DFT results

With r²SCAN+rVV10, we obtain for a free-standing (111) film of 5 cation layers cut from polar orthorhombic (Pca21) ZrO2 (polar axis c, with 4 × (O replaced by NH) on each face per 46 Å² cell) (remark: not checked against measurements) an effective coordination number in cation layer 1 (counted from the polarization's positive face) of 5.5, an effective coordination number in cation layer 2 (counted from the polarization's positive face) of 6.7, an effective coordination number in cation layer 3 (counted from the polarization's positive face) of 6.6, an effective coordination number in cation layer 4 (counted from the polarization's positive face) of 6.6 and an effective coordination number in cation layer 5 (counted from the polarization's positive face) of 5.9.
With r²SCAN + T-matrix and Boltzmann transport, we obtain for S on C's site in C (Fd-3m) (neutral) (remark: this method missed its lab check) a threshold defect concentration (lowering the lattice thermal conductivity at 300 K by 10%) of 9.4e+17 cm⁻³ and a threshold defect concentration (lowering the lattice thermal conductivity at 300 K by 50%) of 1.3e+19 cm⁻³.